DFT results

## VCo2NiSi2 (P21/m)
LAK results
density of states within about 0.4 eV of the Fermi level: 0.750 states/eV per atom

## Sn4PtTe10 (P-3m1, trigonal)
rev-vdW-DF2 results
density of states within about 0.4 eV of the Fermi level: 0.558 states/eV per atom

## CeYCo6B4 (P6/mmm, hexagonal)
PBEsol results
density of states within about 0.4 eV of the Fermi level: 0.584 states/eV per atom
shear modulus (Hill average): 124.1 GPa
Young's modulus (Hill average): 315.1 GPa
elastic constant C11: 407.6 GPa
elastic constant C12: 105.7 GPa
elastic constant C13: 174.8 GPa

## rock-salt mercuric oxide (Fm-3m, cubic)
revPBE results
remark: doubtful
density of states within about 0.4 eV of the Fermi level: 0.170 states/eV per atom

## rhombohedral bismuth (R-3m, rhombohedral)
LDA+SOC results
remark: doubtful
density of states within about 0.4 eV of the Fermi level: 0.233 states/eV per atom

## W2Ni3Si Laves phase, under uniaxial strain of -1.5% in the [0001] direction
PBEsol results
density of states within about 0.4 eV of the Fermi level: 0.955 states/eV per atom

## ordered W0.5Mo0.5N (Pnnm, orthorhombic)
AM05 results
remark: doubtful: the cells may differ in a second way, such as a distortion that only some of them made, so their differences needn't come from the stated change
density of states within about 0.4 eV of the Fermi level: 0.453 states/eV per atom

## ordered Bi2Se0.75S0.25 (P3m1, trigonal)
PBEsol+D3 results
density of states within about 0.4 eV of the Fermi level: 0.413 states/eV per atom

## L12 ZnPt3
r2SCAN results
density of states within about 0.4 eV of the Fermi level: 0.765 states/eV per atom

## RuTa3O8 (Cmmm, orthorhombic)
SCAN results
density of states within about 0.4 eV of the Fermi level: 0.142 states/eV per atom

## Ge5C7 (Cm, monoclinic), pressure: 2 GPa
r2SCAN results
density of states within about 0.4 eV of the Fermi level: 0.139 states/eV per atom

## manganese disulfide (Pa-3, cubic), FM
PBEsol results
density of states within about 0.4 eV of the Fermi level: 0.659 states/eV per atom
spin polarisation near the Fermi level: -94.87 %
largest spin moment on one atom: 1.032 μB
measured: MnS2 (pyrite, Pa-3): ordered moment = 5 μB (for Mn)